First-principles data

| compound | case | method | remark | result |
|---|---|---|---|---|
| tantalum atom replacing nickel at the Σ3 [11̄0](112) symmetric tilt grain boundary in NiAl of CsCl type | solute coverage of one atom per 0.80 nm² | DFT-PBEsol | not checked against measurements | solute segregation energy to the energetically preferred site from a substitutional site in bulk NiAl (negative if bound) -0.79 eV |
| Mo substituting for Al at the coincidence interface of NiAl(110) with O-terminated α-quartz SiO2(0001) | substituting for Al 3.2 Å from the interface plane, one solute atom per 1.74 nm², matched at 15:8 surface cells, rotated by 30°, SiO2 strained by 2.9% and 0.8% | DFT-r2SCAN | not checked against measurements; an idealized interface, with no sites tried inside the SiO2; the partner has distorted | E_seg relative to a substitutional site in bulk NiAl (negative if bound) -0.50 eV |